Calculated properties

Calculations on an aluminum atom occupying a palladium lattice site (next to 7 Pd and 5 Ti) in Ti2Pd3 (C2/m) (sublattice concentration 1/18) with DFT-r2SCAN yield a ΔE_sub of 0.10 eV.